Calculated properties

PET-MAD, on structures that it relaxed and DFT didn't run on Mo3Si4(110) surface in I4/mmm (remark: on (110), next to Mo) finished: ΔE‡(H2O* dissociation, MLIP//MLIP) = 0.82 eV, energy of the H2O dissociation transition state, optimised and evaluated with a machine-learned interatomic potential = -0.15 eV, machine-learned force field (MLFF) energy of side-by-side H2O dissociation products at MLFF-optimized geometries = -1.44 eV
PET-MAD, on structures that it relaxed and DFT didn't run on TaVO5 in P4/n, (100) surface (remark: on (100), O next to Ta, H to O and V) finished: ΔE‡(H2O* dissociation, MLIP//MLIP) = 0.27 eV, energy of the H2O dissociation transition state, optimised and evaluated with a machine-learned interatomic potential = -0.98 eV
PET-MAD, on structures that it relaxed and DFT didn't run on Sn4Os3O14(100) surface in Cmmm (remark: on (100), O next to Sn, H to O) finished: ΔE‡(H2O* dissociation, MLIP//MLIP) = 0.54 eV, energy of the H2O dissociation transition state, optimised and evaluated with a machine-learned interatomic potential = -0.50 eV, machine-learned force field (MLFF) energy of side-by-side H2O dissociation products at MLFF-optimized geometries = -0.54 eV
PET-MAD, on structures that it relaxed and DFT didn't run on Pa2CuAu3 in Fmmm, (111) surface (remark: on the Au side of (111), O next to Pa, H to Au and Pa) finished: ΔE‡(H2O* dissociation, MLIP//MLIP) = 0.28 eV, energy of the H2O dissociation transition state, optimised and evaluated with a machine-learned interatomic potential = -0.95 eV, machine-learned force field (MLFF) energy of side-by-side H2O dissociation products at MLFF-optimized geometries = -2.31 eV
PET-MAD, on structures that it relaxed and DFT didn't run on Mg3V2O8(110) surface in Cmce (remark: on (110), O next to Mg, H to Mg and O) finished: ΔE‡(H2O* dissociation, MLIP//MLIP) = 0.43 eV, energy of the H2O dissociation transition state, optimised and evaluated with a machine-learned interatomic potential = -0.90 eV
PET-MAD, on structures that it relaxed and DFT didn't run on MgNiIr5CdB2 in P2/m, (100) surface (remark: on the NiIr2 side of (100), O next to Ni, H to Ir) finished: ΔE‡(H2O* dissociation, MLIP//MLIP) = 0.66 eV, energy of the H2O dissociation transition state, optimised and evaluated with a machine-learned interatomic potential = -0.24 eV
PET-MAD, on structures that it relaxed and DFT didn't run on CaY3Sb4S12(10-1) surface in Pm (remark: on the first side of (10−1), O next to Ca, H to S) finished: ΔE‡(H2O* dissociation, MLIP//MLIP) = 0.42 eV, energy of the H2O dissociation transition state, optimised and evaluated with a machine-learned interatomic potential = -0.61 eV, machine-learned force field (MLFF) energy of side-by-side H2O dissociation products at MLFF-optimized geometries = -0.93 eV